First-principles data

dissociative electron attachment to gas-phase SnH2(NH2) forming NH2⁻ and SnH2 by CCSD(T)//ωB97X-D3(BJ) (remark: not checked against measurements) => thermochemical threshold at 0 K 1.33 eV
thermal ALD of Al3Ta on Al-terminated Al3Ta(110) from TaCp(CO)4, then Al(CH3)2Cl, then H2, doses: 10 Pa for 2 s then 100 Pa for 10 s then 100 Pa for 10 s, with 5 s purges by a mean-field microkinetic model on optB88-vdW//rev-vdW-DF2 (worse than guessing on published processes) (remark: this model missed its lab check; the model has no sink for the precursor's carbon, so any that stays limits growth; no growth of Al3Ta, with solid TaC favoured; that may be false, as this functional puts deposition too far uphill; not yet steady) => net areal density of Al atoms added per cycle at 300 °C -0.073 atoms/nm², net areal density of Ta atoms added per cycle at 300 °C 0.00 atoms/nm²
Si–O scission in SiO2 by NH2OH(aq) (attacking atom: O, cluster model: Si(OSiH3)(OH)2-OSiH3), microsolvated by 3 extra waters, 1 mol/L etchant, associative route by ωB97M-V/SMD//B3LYP-D4 (remark: this method missed its lab check) => ΔE_elec of the reactant complex vs. separated reactants -43.8 kJ mol⁻¹, electronic energy of TS1 (Si–O bond formation) relative to the isolated reactants -24.4 kJ mol⁻¹, relative electronic energy of the adduct intermediate (separated reactants set to zero) -41.8 kJ mol⁻¹, electronic energy of TS2 (Si-O bond cleavage) relative to the separated reactants 23.7 kJ mol⁻¹, E_el(product complex) − E_el(separated reactants) -18.5 kJ mol⁻¹
Cl-covered Si(110), neutral Ga atom on Si's site, 1.25 nm² cell by HSE06-D3(BJ)//r²SCAN+rVV10 (remark: r2SCAN+rVV10 missed its lab check; includes the strain of a crowded layer; its electronic state is in doubt) => ΔE_seg(L6→L2), negative for favourable segregation 0.10 eV, subsurface segregation energy from layer 6 to layer 3, negative if favored 0.02 eV